- tetragonal AgAuAlGaSe4 in I-4, #82: DFT (PBEsol) (remark: doubtful: the cell and its end members may not have kept one structure) formation energy referenced to the I-4 phases of AgAuGa2Se4 and AgAuAl2Se4 1.488 meV per atom